r2SCAN on HSE06 geometries run on diamond cubic Si in Fd-3m, interstitial Cl, charge 0, spin 1/2, about C2 symmetry, nucleus: Si with 4 Si at 2.35 to 2.36 Å, 4.46 Å from the atom with the most spin, mean of 2 alike (remark: the cell is far too small for this state; sensitive to the k-mesh; rough, as it's sensitive to the k-mesh; the isotropic part lacks core polarization) finished: isotropic ²⁹Si hyperfine coupling a = -14.2 MHz, axial ²⁹Si hyperfine coupling b (A∥ = a + 2b) = -0.39 MHz